Simulation summary

With hybrid DFT (HSE06), we obtain for orthorhombic GdNBr₃ [F222, no. 22] a calculated minimum direct band gap of 5.09 eV. With DFT (r2SCAN), we obtain for monoclinic TlCuFe₂S₄ [Cm, no. 8] a maximum altermagnetic spin splitting of 0.44 eV, an avg. altermagnetic splitting ΔE_avg of 0.085 eV and an energy gain of the most stable altermagnetic configuration over the lowest non-altermagnetic one of 0.0 meV per magnetic atom. Calculations on orthorhombic AgBiSeCl₂ [Cmcm, no. 63] (gap: HSE06, wavelength: 589, thickness: 500) with r²SCAN+rVV10 with independent particles and HSE06's gap yield an IPA optical dielectric constant of 6.77. Calculations on trigonal PdGeTeO₆ [P312, no. 149] with DFT (r2SCAN) yield an enthalpy of formation of -1.12 eV per atom. Calculations on defect chalcopyrite cadmium aluminum selenide with r²SCAN+rVV10 yield a total magnetic moment per atom of 0.00 μ_B/atom. With r²SCAN+rVV10, we obtain for tetragonal ordered RaTe₀.₈Se₀.₂ [I4/m, no. 87] an enthalpy of formation of -2.03 eV per atom. Calculations on CoThI5F [P1] with the learned potential PET-OMat, at its own relaxed structure and not DFT's yield a relaxed volume (MLIP only) of 43.80 Å³/atom. With DFT-PBE, we obtain for hexagonal LiBaP [P6̄m2, no. 187] a volume per atom of 25.4 Å³/atom.